Computed values

fcc Cu(110) with a p(1×1) O overlayer at 1 ML coverage, (1×1) slab
functional: r2SCAN meta-GGA
remark: not checked against measurements; the layer's order was imposed; the layer has no moiré or disorder to scatter from
interband share of electron reflection: 0.00

Al-terminated Cmmm Al2Ti(001) with a flat, clean surface, primitive surface cell, with the a axis shorter than b
functional: r2SCAN meta-GGA
remark: not checked against measurements
interband share of electron reflection: 0.07